NiPt$_6$Ag in No. 123 by DFT-r2SCAN -> Ni-site μ$_{spin}$ magnitude (incl. SOC) 1.06 Bohr magnetons